GGA-PBEsol run on L12 Al3Sc (Pm-3m), P on Sc's site (remark: not checked against measurements) finished: relaxation volume = 3.8 Å³, slope of the formation energy with tensile biaxial strain in the (001) plane (minimum over orientations) = -74 meV/%, slope of the formation energy with tensile biaxial strain in the (001) plane (maximum over orientations) = -15 meV/%, slope of the formation energy with tensile strain under uniaxial stress along [100] (minimum over orientations) = -30 meV/%, slope of the formation energy with tensile strain under uniaxial stress along [100] (maximum over orientations) = 18 meV/%
r²SCAN run on monoclinic HfO2 (P21/c), Al on Hf's site next to a vacancy of O, in its lowest form at each charge (remark: not checked against measurements) finished: relaxation volume (charge +1, Fermi level at the valence band top) = -4.1 Å³, relaxation volume (charge +1, Fermi level at the conduction band bottom) = -3.2 Å³, slope of the formation energy with tensile biaxial strain in the (001) plane (charge +1, Fermi level at the valence band top) = 147 meV/%, slope of the formation energy with tensile strain under uniaxial stress along [100] (charge +1, Fermi level at the valence band top) = 40 meV/%
r²SCAN run on zinc-blende GeSi (#216), silicon-site selenium, chemically ordered alloy, most stable configuration at every charge state (remark: not checked against measurements) finished: relaxation volume (charge +1, Fermi level at the valence band top) = 9.8 Å³, relaxation volume (charge +1, Fermi level at the conduction band bottom) = 7.0 Å³, slope of the formation energy with tensile biaxial strain in the (001) plane (charge +1, Fermi level at the valence band top) = -67 meV/%, slope of the formation energy with tensile strain under uniaxial stress along [110] (charge +1, Fermi level at the valence band top) = -32 meV/%
r²SCAN run on diamond (C), bromine interstitial, at the lowest point of the migration energy curve (remark: depends on the cell's size; this method missed its lab check) finished: relaxation volume (charge -1, Fermi level at the valence band top) = 25.9 Å³, relaxation volume (charge -1, Fermi level at the conduction band bottom) = 25.0 Å³
r²SCAN run on Nb (#229), substitutional vanadium (remark: it's magnetic in only some functionals) finished: relaxation volume (216-site supercell) = -3.5 Å³, distance from the defect atom to the nearest Nb atom = 2.83 Å, Bader charge of the V defect atom = 0.24 e, local magnetic moment of the V defect atom along the cell's = 1.52 μB
HSE run on HfO₄Zr (#7), hafnium-site gallium neighboring an oxygen vacancy, chemically ordered alloy, most stable configuration at every charge state (remark: not checked against measurements) finished: relaxation volume (charge -1, Fermi level at the valence band top) = 1.4 Å³, relaxation volume (charge -1, Fermi level at the conduction band bottom) = -0.4 Å³, slope of the formation energy with tensile biaxial strain in the (001) plane (charge -1, Fermi level at the valence band top) = 24 meV/%, slope of the formation energy with tensile strain under uniaxial stress along [100] (charge -1, Fermi level at the valence band top) = 7 meV/%
DD-r2SCAN run on β-Si3N4 (P63/m), Sb on N's site, in its lowest form at each charge (remark: not checked against measurements) finished: relaxation volume (charge -2, Fermi level at the valence band top) = 14.7 Å³, relaxation volume (charge -2, Fermi level at the conduction band bottom) = 10.2 Å³, slope of the formation energy with tensile biaxial strain in the (001) plane (charge -2, Fermi level at the valence band top) = -212 meV/%, slope of the formation energy with tensile strain under uniaxial stress along [100] (charge -2, Fermi level at the valence band top, minimum over orientations) = -172 meV/%, slope of the formation energy with tensile strain under uniaxial stress along [100] (charge -2, Fermi level at the valence band top, maximum over orientations) = 80 meV/%
r²SCAN run on Ru, substitutional gallium (remark: the same calculation in PBEsol missed its lab check) finished: relaxation volume = 0.8 Å³, slope of the formation energy with tensile biaxial strain in the (001) plane = 7 meV/%, slope of the formation energy with tensile strain under uniaxial stress along [100] = 3 meV/%
r²SCAN run on wurtzite GaN (P63mc), Ge on Ga's site next to interstitial H, in its lowest form at each charge (remark: not checked against measurements) finished: relaxation volume (charge 0) = 2.1 Å³, slope of the formation energy with tensile biaxial strain in the (001) plane (charge 0) = -7 meV/%, slope of the formation energy with tensile strain under uniaxial stress along [100] (charge 0, minimum over orientations) = -18 meV/%, slope of the formation energy with tensile strain under uniaxial stress along [100] (charge 0, maximum over orientations) = 6 meV/%
RPBE run on fluorite-type CoSi₂, cobalt-site scandium (remark: not checked against measurements) finished: relaxation volume = 16.2 Å³, slope of the formation energy with tensile biaxial strain in the (001) plane (minimum over orientations) = -429 meV/%, slope of the formation energy with tensile biaxial strain in the (001) plane (maximum over orientations) = 20 meV/%, slope of the formation energy with tensile strain under uniaxial stress along [100] (minimum over orientations) = -132 meV/%, slope of the formation energy with tensile strain under uniaxial stress along [100] (maximum over orientations) = 144 meV/%
HSE run on beta-Ga₂O₃, gallium-site molybdenum, lowest-energy configuration for each charge state (remark: not checked against measurements) finished: relaxation volume (charge +2, Fermi level at the valence band top) = 4.2 Å³, relaxation volume (charge +2, Fermi level at the conduction band bottom) = 19.1 Å³
HSE run on alpha-Al2O3 (R-3c), interstitial Ni, in its lowest form at each charge (remark: not checked against measurements) finished: relaxation volume (charge +2, Fermi level at the valence band top) = 11.3 Å³, relaxation volume (charge +2, Fermi level at the conduction band bottom) = 27.7 Å³
HSE run on AlN, aluminum-site germanium neighboring an aluminum vacancy, at the lowest point of the migration energy curve (remark: a rival form or path lies close; not checked against measurements) finished: relaxation volume (charge -2, Fermi level at the valence band top) = 5.9 Å³, relaxation volume (charge -2, Fermi level at the conduction band bottom) = -8.1 Å³
DD-r2SCAN run on bixbyite In₂O₃ (#206), indium-site mercury, lowest-energy configuration for each charge state (remark: not checked against measurements) finished: relaxation volume (charge -1, Fermi level at the valence band top) = 6.8 Å³, relaxation volume (charge -1, Fermi level at the conduction band bottom) = 1.1 Å³, slope of the formation energy with tensile biaxial strain in the (001) plane (charge -1, Fermi level at the valence band top, minimum over orientations) = -85 meV/%, slope of the formation energy with tensile biaxial strain in the (001) plane (charge -1, Fermi level at the valence band top, maximum over orientations) = -66 meV/%, slope of the formation energy with tensile strain under uniaxial stress along [110] (charge -1, Fermi level at the valence band top, minimum over orientations) = -35 meV/%, slope of the formation energy with tensile strain under uniaxial stress along [110] (charge -1, Fermi level at the valence band top, maximum over orientations) = -11 meV/%
DD-r2SCAN run on InP, phosphorus-site silicon, lowest-energy configuration for each charge state finished: relaxation volume (charge 0) = 4.9 Å³, slope of the formation energy with tensile biaxial strain in the (001) plane (charge 0) = -20 meV/%, slope of the formation energy with tensile strain under uniaxial stress along [110] (charge 0, minimum over orientations) = -28 meV/%, slope of the formation energy with tensile strain under uniaxial stress along [110] (charge 0, maximum over orientations) = 8 meV/%
DD-r2SCAN run on β-CSi, hydrogen interstitial, lowest-energy configuration for each charge state (remark: not checked against measurements) finished: relaxation volume (charge +1, Fermi level at the valence band top) = 1.9 Å³, relaxation volume (charge +1, Fermi level at the conduction band bottom) = 1.6 Å³, slope of the formation energy with tensile biaxial strain in the (001) plane (charge +1, Fermi level at the valence band top, minimum over orientations) = -53 meV/%, slope of the formation energy with tensile biaxial strain in the (001) plane (charge +1, Fermi level at the valence band top, maximum over orientations) = -29 meV/%, slope of the formation energy with tensile strain under uniaxial stress along [110] (charge +1, Fermi level at the valence band top, minimum over orientations) = -48 meV/%, slope of the formation energy with tensile strain under uniaxial stress along [110] (charge +1, Fermi level at the valence band top, maximum over orientations) = 2 meV/%
r²SCAN run on hexagonal La₂O₃ (#164), lanthanum-site copper, lowest-energy configuration for each charge state (remark: not checked against measurements) finished: relaxation volume (charge -1, Fermi level at the valence band top) = -4.7 Å³, relaxation volume (charge -1, Fermi level at the conduction band bottom) = -5.0 Å³
RPBE run on MnP-type NiSi (Pnma), Li on Ni's site (remark: not checked against measurements) finished: relaxation volume = 2.9 Å³, slope of the formation energy with tensile biaxial strain in the (001) plane = -34 meV/%, slope of the formation energy with tensile strain under uniaxial stress along [100] = -11 meV/%
DD-r2SCAN run on MgO, magnesium-site hafnium, lowest-energy configuration for each charge state (remark: not checked against measurements) finished: relaxation volume (charge +1, Fermi level at the valence band top) = 8.7 Å³, relaxation volume (charge +1, Fermi level at the conduction band bottom) = 19.1 Å³
GGA-PBEsol run on Si, potassium interstitial, at the lowest point of the migration energy curve (remark: the same calculation in r2SCAN missed its lab check) finished: relaxation volume (charge +1, Fermi level at the valence band top) = 25.8 Å³, relaxation volume (charge +1, Fermi level at the conduction band bottom) = 22.8 Å³
r²SCAN run on Al₃Pd₂ (#164), palladium interstitial finished: relaxation volume (180-site supercell) = 5.4 Å³, distance from the defect atom to the nearest Al atom = 2.64 Å, Bader charge of the Pd defect atom = -1.48 e
r²SCAN run on Ir (#225), substitutional manganese finished: relaxation volume (216-site supercell) = -1.0 Å³, distance from the defect atom to the nearest Ir atom = 2.71 Å, Bader charge of the Mn defect atom = 1.01 e, local magnetic moment of the Mn defect atom along the cell's = 3.41 μB
DD-r2SCAN run on monoclinic O₂Zr (#14), oxygen-site nitrogen neighboring the hydrogen interstitial, lowest-energy configuration for each charge state (remark: not checked against measurements) finished: relaxation volume (charge 0) = 0.3 Å³, slope of the formation energy with tensile biaxial strain in the (001) plane (charge 0) = -93 meV/%, slope of the formation energy with tensile strain under uniaxial stress along [100] (charge 0) = 1 meV/%
RPBE run on CaF2-type NiSi₂, nickel-site zirconium (remark: not checked against measurements) finished: relaxation volume = 22.2 Å³, slope of the formation energy with tensile biaxial strain in the (001) plane = -111 meV/%, slope of the formation energy with tensile strain under uniaxial stress along [100] = -33 meV/%